Computed values

Hf5Ge3 (P63/mcm); LAK; D(E) averaged from about 0.4 eV below to about 0.4 eV above E_F: 0.464 states/eV per atom
CoP (Pnma), Ni substituting for Co, 1 in 16; LAK; D(E) averaged from about 0.4 eV below to about 0.4 eV above E_F: 0.453 states/eV per atom
Ta₃AlC₂ MAX phase, Zr(Ta) center (3-fold site), 16.7% Zr doping; r2SCAN; D(E) averaged from about 0.4 eV below to about 0.4 eV above E_F: 0.283 states/eV per atom
Mn₂GaAlSn₂ (#99); TPSS; D(E) averaged from about 0.4 eV below to about 0.4 eV above E_F: 0.592 states/eV per atom; DOS spin polarization near E_F: -8.50 %; largest single-site spin moment (m_max): 2.773 μ_B
TaWS₄ (#164); PBE; D(E) averaged from about 0.4 eV below to about 0.4 eV above E_F: 0.316 states/eV per atom
LiFe₆Ge₄ (#166); PBE; D(E) averaged from about 0.4 eV below to about 0.4 eV above E_F: 0.674 states/eV per atom; DOS spin polarization near E_F: -31.06 %; largest single-site spin moment (m_max): 1.983 μ_B
Zr₂As₃Se (#99), Cl(Se) center, 1 out of 4; PBEsol; D(E) averaged from about 0.4 eV below to about 0.4 eV above E_F: 0.280 states/eV per atom
Mg₅Al₃ (#38); PBE; D(E) averaged from about 0.4 eV below to about 0.4 eV above E_F: 0.431 states/eV per atom